Calculated properties

triclinic C15H14N3O2Pd in P-1, #2 / r²SCAN+rVV10 / m_e*: 10.00 mₑ
monoclinic Na2DyHoS4 in P2/m, #10 / r2SCAN / formation enthalpy: -2.1 eV/atom